| crystal | system | method | remark | Hirshfeld charge on Cu in the product [e] |
|---|---|---|---|---|
| reaction Cu(acac) + HI → CuH(acac)I in the gas phase | acac: acetylacetonate | ωB97X-D3(BJ) | a species has a lower, rearranged form; a species is a high-lying triplet, not what would really form | 0.53 |